crystal	symmetry	theory	result
Co2ZnGa4Ge	C2/m	DFT-r2SCAN	total magnetic moment per atom 0.0 μB per atom
Ca2Ir2Be	C2/c	DFT-r2SCAN	highest magnetic moment on any atom 0.19 μB; net magnetization 0.05 T; magnitude of the spin polarization at the Fermi level 8 %; ferromagnetic stabilization energy relative to the lowest competing magnetic order 1 meV per magnetic atom
RbNiFeCl6	P312	DFT-r2SCAN	exchange splitting of the conduction band minimum 4.04 eV
NaGe2Cl5	C2	rev-vdW-DF2	computed electronic band gap 3.2 eV